Simulation summary

compound	symmetry	functional	remark	result
BaCa2S3	P-3m1	GLLB-SC	-	reciprocal of the direction-averaged inverse hole effective mass 0.673 m_0
Ca2ZnPAs	Cmc21	DFT (r2SCAN)	-	reciprocal of the direction-averaged inverse hole effective mass 0.388 m_0; highest Γ-point phonon frequency of the simulation cell 285.9 1/cm
LiBSe2	I-42d	DFT (r2SCAN)	-	reciprocal of the direction-averaged inverse hole effective mass 0.390 m_0
SrMg2P2O8	R-3	r²SCAN+D4	doubtful	reciprocal of the direction-averaged inverse hole effective mass 2.403 m_0
ZrVBr6	P-31m	HSE06+D3(BJ)	doubtful	reciprocal of the direction-averaged inverse hole effective mass 2.538 m_0
Cs3Li3Sb2	R-3m	SCAN+rVV10	-	reciprocal of the direction-averaged inverse hole effective mass 1.391 m_0
La2CdPbO4Br2	Amm2	rSCAN	doubtful	reciprocal of the direction-averaged inverse hole effective mass 1.712 m_0
Fr2Li3IBr4	Cm	SOGGA	doubtful	reciprocal of the direction-averaged inverse hole effective mass 1.287 m_0
Zr4Rh4AsP3	P-43m	DFT (r2SCAN)	-	reciprocal of the direction-averaged inverse hole effective mass 0.347 m_0; highest Γ-point phonon frequency of the simulation cell 298.9 1/cm; mixing energy relative to ZrRhAs and ZrRhP in the F-43m structure 3.466 meV/atom
SrMg2PAs	P3m1	GLLB-SC	-	reciprocal of the direction-averaged inverse hole effective mass 0.378 m_0
PbSi4C5	I-4	DFT (PBEsol)	-	reciprocal of the direction-averaged inverse hole effective mass 0.489 m_0; GH 151.8 GPa; VRH Young's modulus 361.3 GPa; elastic modulus C11 365.9 GPa; elastic modulus C12 91.92 GPa
Y2S2Se	Immm	TASK	-	reciprocal of the direction-averaged inverse hole effective mass 0.785 m_0
HfSe2IBr	C2	r²SCAN+D3(BJ)	-	reciprocal of the direction-averaged inverse hole effective mass 1.745 m_0; highest Γ-point phonon frequency of the simulation cell 316.1 1/cm; mixing energy relative to HfSe2I2 and HfSe2Br2 in the C2/m structure 9.993 meV/atom
As4Te4SeS	P2/m	r²SCAN+rVV10	-	reciprocal of the direction-averaged inverse hole effective mass 0.292 m_0
SrCuAgSiSSe3	P1	DFT (PBEsol)	-	reciprocal of the direction-averaged inverse hole effective mass 0.887 m_0; GH 17.50 GPa; VRH Young's modulus 46.24 GPa; Poisson's ratio νH in the Hill approximation 0.321; longitudinal sound velocity vl (polycrystalline) 3.588 km/s
Au2HgSiS3Se	Cm	DFT (r2SCAN)	-	reciprocal of the direction-averaged inverse hole effective mass 0.453 m_0
In4GaP4As	I-4m2	DFT (r2SCAN)	-	reciprocal of the direction-averaged inverse hole effective mass 0.155 m_0
RbPbH2	C2	DFT (PBEsol)	-	reciprocal of the direction-averaged inverse hole effective mass 1.190 m_0
SbAsTe2Se	Cm	rVV10	doubtful: the gap is so narrow that the bands may be inverted	reciprocal of the direction-averaged inverse hole effective mass 0.192 m_0
ScAl4P5	I-4	HLE17	-	reciprocal of the direction-averaged inverse hole effective mass 0.967 m_0
GaSbO4	F-43m	r²SCAN+D3(BJ)	doubtful	reciprocal of the direction-averaged inverse hole effective mass 2.577 m_0
Hf2ZrS4Se2	P3m1	DFT (LDA)	doubtful: the gap is so narrow that the bands may be inverted	reciprocal of the direction-averaged inverse hole effective mass 0.270 m_0
In2Al3P3As2	R3m	DFT (r2SCAN)	-	reciprocal of the direction-averaged inverse hole effective mass 0.282 m_0
MgPb2ZnTe4	R3m	DFT (LDA)	-	reciprocal of the direction-averaged inverse hole effective mass 0.499 m_0
ZrSi3C4	P-4m2	DFT (LDA)	doubtful	reciprocal of the direction-averaged inverse hole effective mass 0.735 m_0
SrBi2In2O7	R32	DFT (PBEsol)	-	reciprocal of the direction-averaged inverse hole effective mass 2.539 m_0
MgZn6Se6Te	R3m	DFT (r2SCAN)	-	reciprocal of the direction-averaged inverse hole effective mass 0.464 m_0
NaAgO2	C2/c	AM05	-	reciprocal of the direction-averaged inverse hole effective mass 2.500 m_0
LuZrSbO6	P312	DFT (r2SCAN)	doubtful	reciprocal of the direction-averaged inverse hole effective mass 2.253 m_0
Ca3BAsO3	P63/mmc	DFT (PBEsol)	-	reciprocal of the direction-averaged inverse hole effective mass 0.714 m_0; GH 45.99 GPa; VRH Young's modulus 112.6 GPa; elastic modulus C11 161.1 GPa; elastic modulus C12 43.35 GPa
MgAg2SnS4	I-42m	DFT (r2SCAN)	-	reciprocal of the direction-averaged inverse hole effective mass 0.472 m_0
GaB4As5	Cm	DFT (r2SCAN)	-	reciprocal of the direction-averaged inverse hole effective mass 0.234 m_0